crystal; theory; remark; silicon-bromine distance in the activated complex (bond being broken) [Å]; net Bader charge on the adsorbate in the activated complex [e]; zero-point energy correction to the forward activation energy [eV]
the reaction SiBr3* → SiBr2* + Br* on Si-terminated tetragonal WSi2(112); rev-vdW-DF2; "the saddle has no imaginary mode on a rigid slab; the saddle is mainly another motion than the bond's breaking"; 2.42; -0.42; -0.02